Within r²SCAN with semicore states, an O atom (bonded to 1 In, 1 Ga and 1 Zn at 1.87 to 2.12 Å) in amorphous InGaZnO4 (cooled at 3 K/ps) (defect-free, quenched sample 5) (remark: such values missed their lab check; a learned potential made the glass) is found to have a ¹⁷O QCC (C_Q) of 4.19 MHz.